## MgCdInAsSe2 (P63mc)
TASK results
calculated energy difference ΔEg between the smallest direct and fundamental band gaps in TASK: 0.00 eV

## chalcopyrite BeSnAs2 (I-42d)
HSE06+D3 results
enthalpy of formation: -0.23 eV per atom

## Ba₂Fe₄OS₅ (P2₁)
r2SCAN results
atomic volume: 22.3 Å3/atom

## Be₄MgS₁₀Zn₅ (Cm), bands: hse06, direction: fastest, kelvin: 300, field: 100, length: 50
ensemble Monte Carlo (on r2SCAN's valleys corrected by HSE06) results
electron vd,max: 1.53 10⁷ cm/s
field strength at which the electron drift velocity rises to 90% of its maximum: 130 kV/cm
relative decrease in electron velocity between the peak-velocity field and twice that field: 15 %
electron drift velocity under an applied field of 100 kV/cm: 1.24 10⁷ cm/s
ensemble-averaged electron energy at a field strength of 100 kV/cm: 0.080 eV
average electron velocity over the first 50 nm at 100 kV/cm: 1.20 10⁷ cm/s

## cubic MoO₃Pb
r2SCAN results
enthalpy of formation: -1.71 eV per atom

## Sn₂Ta (P6₂22)
r2SCAN results
enthalpy of formation: 0.13 eV per atom

## Pt₁₆S₁₇Sn₁₅ (R3), temperature: 300
r2SCAN results
lattice contribution to the thermal conductivity at 300 K, maximized over direction (Boltzmann equation, r2SCAN functional): 7.71 W/(m K)
average lattice thermal conductivity κL at 300 K without isotope scattering (Boltzmann transport equation, r2SCAN): 7.39 W/(m K)
four-phonon (4ph) share of scattering among the phonons responsible for heat transport at 300 K from the Peierls–Boltzmann equation in r2SCAN: 3.3 %
mean free path above which phonons carry half of the heat at 300 K (Boltzmann transport, r²SCAN): 140.5 nm
a-axis lattice thermal conductivity at 300 K (r2SCAN, phonon BTE): 7.09 W/(m K)
phonon thermal conductivity along b at 300 K from r²SCAN Boltzmann transport calculations: 7.09 W/(m K)

## FeZn (P4/mmm)
r2SCAN results
compression modulus: 138 GPa

## La3Ga5O12 (Pm)
HSE06 results
enthalpy of formation: -2.52 eV per atom

## Cs2W6Br3Cl11 (R3), (01-12) surface
r2SCAN results
remark: perhaps lowered by a distortion
surface energy σ: 0.09 J m-2

## CoRhSi₄ (I4₁/amd), spin-orbit: if heavy
isotropic Eliashberg theory in r2SCAN results
isotropic Eliashberg Tc: 2.6 K

## Br₉MgRb₃Ti (P3m1)
r2SCAN with independent particles and HSE06's gap, at 589 nm results
refractive-index anisotropy Δn at 589 nm (when below the direct energy gap): 0.037
index of refraction at λ = 589 nm (if hν is below the direct bandgap): 2.09